Calculated properties

According to PBEsol ΔSCF on r²SCAN+rVV10 geometries, an O atom (bonded to N, and to Mo of the surface) of intact adsorbed NO on Mo(110) with half a monolayer of O adsorbed at three-fold hollows in a (2×1) pattern (θ = 0.89 nm⁻²) (remark: not checked against measurements; a bond of the surface opens) has a XPS chemical shift of O 1s vs. O bonded to 2 H in H2O(g) (adsorbate-free surface work function added) of -3.59 eV.
According to PBEsol ΔSCF on r²SCAN+rVV10 geometries, an O atom (in a molecule with no bond to the surface; bonded to H and P; donating an H bond to O; one of 2 alike) of intact adsorbed BuPO3H2 on amorphous SiO2 surface with Si-CH3 species at an areal density of 4.1 nm⁻² (θ = 0.69 nm⁻²) (remark: not checked against measurements; one small patch, and a learned potential made the glass) has a core-level O 1s binding-energy shift (relative to O bonded to H and P in gaseous BuPO3H2) of -1.71 eV.
According to PBEsol ΔSCF on HSE06 geometries, an O atom (bonded to 2 Al at 1.73 to 1.74 Å with an angle of 138°; 4.9 Å from the defect's centre; 1.8 Å into the amorphous Al2O3 from the interface) at an O vacancy (charge +2; 2.8 Å into the amorphous In3GaZn2O8 from the interface) in a stack of amorphous Al2O3/amorphous In3GaZn2O8 heterostructure (remark: atoms' shifts narrowly missed their lab check; one small model of the interface; includes a wider rearrangement of the stack; atoms move off their sites; includes this model's interface dipole) has an E_B − ⟨E_B⟩ for O 1s (average taken inside the amorphous In3GaZn2O8 without the defect) of 0.46 eV, an initial-state contribution to the O 1s core-level shift relative to the mean line position inside defect-free amorphous In3GaZn2O8 of -0.62 eV and a ΔBE(O 1s), final-state component, w.r.t. avg. BE inside defect-free a-In3GaZn2O8 of 1.08 eV.
According to HSE06 ΔSCF on r²SCAN geometries, an O atom (neighbours Ga at 1.83 Å (which has 4 O), Zn at 1.88 Å (3 O), Zn at 1.90 Å (3 O); 3.28 Å from the defect) at an O vacancy (charge 0; the missing O was bonded to 1 In and 2 Zn; nearest metals In at 1.7 Å, Zn at 1.7 Å, Zn at 2.9 Å, Ga at 3.1 Å and Ga at 3.3 Å) in amorphous InGaZnO4 of low density (5.24 g/cm³) (remark: not checked against measurements; a learned potential made the glass) has an O 1s core-level binding energy shift relative to the O average in the defect-free film of 0.87 eV.
At the r²SCAN ΔSCF on HSE06 geometries level, an O atom (bonded to 2 Si at 1.61 to 1.68 Å with an angle of 152°; 3.5 Å from the defect's centre; at the interface) at a Si dangling bond (backed by three Si, a centre of the Pb family) (charge -1; 0.9 Å into the Si from the interface) in a stack of SiO2 on Si(110) (model 2) (remark: atoms' shifts narrowly missed their lab check; one small model of the interface) shows an E_B − ⟨E_B⟩ for O 1s (average taken inside the amorphous SiO2 without the defect) of -1.53 eV.
At the r²SCAN ΔSCF level, an O atom (neighbours Ga at 1.83 Å (which has 4 O), Ga at 1.84 Å (4 O), Zn at 2.35 Å (5 O), In at 2.37 Å (6 O)) in amorphous indium gallium zinc oxide with an atomic ratio of In:Ga:Zn = 2:3:1 (defect-free quenched configuration #1) (remark: not checked against measurements; a learned potential made the glass) shows an O 1s core-level binding energy shift relative to the O average in the defect-free film of 0.21 eV.
According to r²SCAN ΔSCF, an O atom (of a hydroxyl; neighbours Ga at 1.83 Å (which has 4 O), In at 2.18 Å (5 O); H at 0.986 Å; 0.99 Å from the defect) at interstitial H (charge +1; as a hydroxyl; nearest metals Ga at 2.3 Å, Ga at 2.5 Å, Zn at 2.6 Å, In at 2.7 Å and Zn at 3.2 Å) in amorphous indium gallium zinc oxide with an atomic ratio of In:Ga:Zn = 2:2:1 (remark: a learned potential made the glass; without the cell's charged background, about 0.2 eV higher per unit of positive charge) has an O 1s core-level binding energy shift relative to the O average in the defect-free film of 1.47 eV.
According to r²SCAN ΔSCF, an indium–antimony defect pair (InSn–SbSn) in rutile tin(IV) oxide [P4_2/mnm, no. 136] (charge 0, atom: O with 1 Sb at 1.96 Å, 1 Sn at 2.06 Å and 1 In at 2.19 Å, 2.0 Å from the defect) (remark: such values missed their lab check) has an O 1s BE shift vs. pristine crystal of 0.05 eV, an initial-state term of ΔE_B(O 1s) (defective minus perfect crystal) of 0.05 eV and a screening contribution to the O 1s binding-energy shift with respect to the pristine crystal of 0.00 eV.
According to PBEsol ΔSCF on HSE06 geometries, an O atom (bonded to 1 H at 0.97 Å and 2 Hf at 2.06 to 2.17 Å; bonded to the added H; 0.5 Å into the monoclinic HfO2 from the interface) at an O vacancy with added 2 H (charge +4; 0.9 Å into the amorphous SiO2 from the interface) in a stack of monoclinic HfO2(001) on amorphous SiO2 (remark: atoms' shifts narrowly missed their lab check; one small model of the interface; includes a wider rearrangement of the stack; atoms move off their sites; the passivant doesn't stay bonded at the defect; the defect has rebonded away from its first site) has an O 1s CLS vs. the same atom with the defect absent of 1.76 eV, an O 1s binding-energy shift excluding final-state screening, vs. the same atom with no defect of 1.54 eV and a contribution of final-state screening to the oxygen 1s XPS shift compared with the same atom without the defect of 0.22 eV.
At the r²SCAN ΔSCF on r²SCAN+rVV10 geometries level, an O atom (in Cl2MoO2; bonded to Mo, and to Si of the surface) of reacted MoO2Cl2 (turned into Cl3MoO2 (with Cl from the slab, on Si)) on Si(100)-(2×1):Cl with Cl–Si–Si–Cl dimers (θ = 0.85 nm⁻²) (remark: not checked against measurements; other products may be lower; less sure, as electrons probably drifted into a level that the hole pulls down) shows an O 1s BE shift (reference: O attached to Mo in MoO2Cl2 vapor) of -1.81 eV and a final-state term of ΔBE(O 1s) vs. gas-phase MoO2Cl2 (reference O bonded to Mo) of -1.96 eV.
At the r²SCAN ΔSCF on r²SCAN+rVV10 geometries level, an O atom (bonded to S) of intact adsorbed MeSO3H on pristine TiN(100) (θ = 0.86 nm⁻²) (remark: not checked against measurements; at best metastable, as a reacted form is lower; the hole is probably overscreened in this small cell; a charge-transfer final state, so the main line may lie higher) shows a core-level O 1s binding-energy shift (relative to O bonded to S in gaseous MeSO3H, after adding the adsorbate-free surface's work function) of -1.67 eV and a final-state (screening) part of the O 1s shift (relative to O bonded to S in gaseous MeSO3H, after adding the adsorbate-free surface's work function) of -2.51 eV.
At the r²SCAN ΔSCF on HSE06 geometries level, an O atom (bonded to 2 Si at 1.60 to 1.64 Å with an angle of 143°; 3.0 Å from the defect's centre; 1.7 Å into the amorphous SiO2 from the interface at the C face (000-1) of 4H-SiC) at interstitial H (charge +1; at the interface at the C face (000-1) of 4H-SiC) in a stack of SiO2 on the polar faces of 4H-SiC (remark: atoms' shifts narrowly missed their lab check; one small model of the interface) shows an E_B − ⟨E_B⟩ for O 1s (average taken inside the amorphous SiO2 without the defect) of 0.44 eV.